| formula | case | functional | remark | result |
|---|---|---|---|---|
| otherwise H-covered Si(110) | reaction SiH4(g) → SiH3* + H* (dissociative adsorption) at two bonded surface atoms (bare Si and bare Si), 1.25 nm² cell | HSE06-D3(BJ)//r2SCAN+rVV10 | not checked against measurements | precursor-state adsorption energy before reaction (negative = bound) -0.46 eV; energy of the product relative to the separated reactants -2.44 eV |
| α-cristobalite SiO2(101) with 4.9 single silanols per nm² | reaction In-O-H* + HfCl4 → In-O-HfCl3* + HCl (next cycle's ligand exchange; following O-H* + InMe3 → O-InMe2* + CH4 and then O-InMe2* + H2O → O-InMe(OH)* + CH4 and then O-InMe(OH)* + H2O → O-In(OH)2* + CH4; the grafted In is bonded to one O and one OH of the surface), 1.63 nm² cell | ωB97M-V//r2SCAN+rVV10 | not checked against measurements | precursor-state adsorption energy before reaction (negative = bound) -2.22 eV; E_rxn (separated products vs. separated reactants) -0.59 eV; reaction energy from separated reactants to separated products, best site found -0.71 eV; E_rxn with the gaseous product still adsorbed, relative to the separated reactants -0.94 eV; E_des (product) 0.35 eV |
| Ge(110) with a single hydrogen atom chemisorbed on each first-layer germanium atom | etch step (*Ge)(*GeH)2GeH + H2O(g) → (*GeH)2GeH(OH) + *GeH (H2O breaking the Ge-Ge back bond), 1.36 nm² cell | HSE06-D3(BJ)//r2SCAN+rVV10 with a ωB97M-V cluster correction | not checked against measurements | adsorption energy of the pre-reaction complex (negative if exothermic) -0.13 eV; E(product) − E(separated reactants) 0.63 eV |
| otherwise H-covered Si(001)-2×1 | reaction SiH3CH3(g) → SiH2CH3* + H* (dissociative adsorption) at the two atoms of one dimer (bare Ge and bare Ge), 2.36 nm² cell | HSE06-D3(BJ)//r2SCAN+rVV10 | not checked against measurements | precursor-state adsorption energy before reaction (negative = bound) -0.56 eV; energy of the product relative to the separated reactants -1.99 eV |
| fluorinated (-111) surface of monoclinic HfO2 with 18.3 F atoms per nm² | ligand transfer F* + SiCl2(CH3)2 → Cl* + SiFCl(CH3)2, which hands Cl to a top Hf atom (originally bonded to 5 F and 3 O), 1.31 nm² cell | RPBE//r2SCAN+rVV10 | not checked against measurements; the starting site has a lower form; the surface is metastable, as it has a lower form | adsorption energy of the unreacted molecule (negative = exothermic) 0.33 eV; energy change from the separated reactants to the products as adsorbed, desorption not included 2.23 eV |
| otherwise H-covered 4H-SiC(0001) | reaction SiCl2(g) + CH3* → CH2(SiHCl2)* (insertion in a surface bond) at a surface Si atom, a neighbouring Si bears H, 0.98 nm² cell | RPBE//r2SCAN+rVV10 | not checked against measurements | precursor-state adsorption energy before reaction (negative = bound) 0.16 eV; energy of the product relative to the separated reactants -0.77 eV |
| strained Si0.75Ge0.25(001)-(2×1):H, lattice-matched in plane to Si (−1.0%), with the reaction site excluded from the H coverage | reaction B2H6(g) → BH3* + BH3(g) (dissociative adsorption) at the two atoms of one dimer (bare Si and bare Si), 2.36 nm² cell | HSE06-D3(BJ)//r2SCAN+rVV10 | not checked against measurements; one random arrangement of the alloy | precursor-state adsorption energy before reaction (negative = bound) -0.37 eV; E_rxn (separated products vs. separated reactants) -0.06 eV |